Calculated properties

Sc3In2N5 (space group C2/m), (100) surface, 13.8 Å film / PET-OMAD-S (machine-learned potential) / surface energy σ: 2.44 J/m^2